MgInAlO4 (space group R3m, rhombohedral), (11-20)-oriented surface, d_slab = 4.9 Å | PBEsol | ionization potential: 5.65 eV
Pb4CdTe5 (space group I4/m, tetragonal), (110)-oriented surface, d_slab = 21.2 Å | HSE06 | ionization potential: 4.85 eV